| crystal | space group | system | lab value | method | remark | result |
|---|---|---|---|---|---|---|
| Ba4CaAl5Sn | P-6m2 | neutral Al vacancy (3-fold site), 33-atom cell, from the pure elements | - | r²SCAN+SOC | doubtful: it includes the strain energy of another functional's geometry | ΔE_f 1.11 eV |
| TiV2WN2 | Imm2 | (100)-oriented surface, 3.9 Å thick film | - | PBEsol+DMFT | - | maximum long-time d-shell magnetic moment in the paramagnetic phase 0.193 μB; largest equal-time local magnetic moment of any d shell 1.807 μB; quasiparticle mass enhancement 1/Z 1.258 |
| calcium oxide (CaO) | - | Sr_Ca, 1/27 substitution | undoped CaO (Fm-3m): band gap = 6.9 eV (direct, optical) | DFT-HSE06 | - | calculated largest E_g near the Fermi energy 5.284 eV; calculated gap between the highest occupied and lowest unoccupied levels 5.284 eV |
| Zr8Au | I4/mmm | (100)-oriented surface, 9.5 Å thick film | - | DFT-PBEsol | - | electronic density of states near the Fermi level (within about 0.2 eV) 1.297 states/eV per atom |
| Ca2ZrPd9 | P4/mmm | - | - | DFT-r2SCAN | - | electronic density of states near the Fermi level (within about 0.4 eV) 0.586 states/eV per atom |
| V4CrFe3 | P4/mmm | neutral Va_Fe (8-fold site), simulation box of 32 atoms | - | DFT (LDA) | - | electronic density of states near the Fermi level (within about 0.4 eV) 1.256 states/eV per atom; spin polarisation in the vicinity of the Fermi level 4.16 %; max. atomic spin moment m_s 0.472 μB |
| potassium germanium chloride (KGeCl3) | P-1 | neutral Ge_i, 30-atom cell, μ_i = μ_i(pure element) | - | DFT-HSE06 | - | ΔE_f 2.06 eV |
| Ca4AgCuN2 | Amm2 | (110)-oriented surface, 5.7 Å thick film | - | N12 | doubtful: it includes the strain energy of another functional's geometry | surface energy γ 0.92 J/m^2 |
| ZrTiPd | P4/nmm | - | - | PET-OMAD-S (machine-learned potential) | doubtful: it relaxed to a cell whose proportions differ from the given one's by over 8% | Voigt–Reuss–Hill shear modulus 46.31 GPa; VRH-averaged elastic modulus E 123.9 GPa; elastic stiffness c11 179.3 GPa; elastic stiffness c12 83.05 GPa; elastic stiffness c13 110.6 GPa; elastic stiffness c33 182.0 GPa |
| Ti4AuSbN2 | P-6m2 | Pb_Sb, 1/4 substitution | - | vdW-DF2 | - | electronic density of states near the Fermi level (within about 0.4 eV) 0.753 states/eV per atom |
| Ba2NiSi3 | P-62m | Sb substituting for Si (site 1 of 2), 1 in 18 | - | r²SCAN+SOC | doubtful: it includes the strain energy of another functional's geometry | ΔE_sub -0.18 eV |
| FeCoNi3 | I4mm | - | - | DFT-r2SCAN | - | unit cell dimension a 2.465 Å; c 17.82 Å; mass density 8.920 g/cm^3; average distance from each atom to its closest neighbor 2.459 Å; smallest interatomic separation 2.451 Å |
| LaFeAl2O6 | R3 | - | - | DFT-r2SCAN | not the ground state | max. atomic spin moment m_s 4.028 μB |
| Ni5As | C2/m | - | - | DFT-PBEsol | without LO-TO splitting | highest Γ-point phonon frequency 317 1/cm |
| Au5Cu4Ga2 | C2/m | (100)-oriented surface, 12.8 Å thick film | - | DFT-r2SCAN | - | WF 4.69 eV |
| Mo2VReTe8 | Imm2 | neutral Mo interstitial, 24-atom cell | - | DFT (LDA) | doubtful: the moment doesn't fit the electron count, so bands are partly filled on this k-mesh | net spin magnetic moment per cell 0.912 μB; max. atomic spin moment m_s 0.845 μB |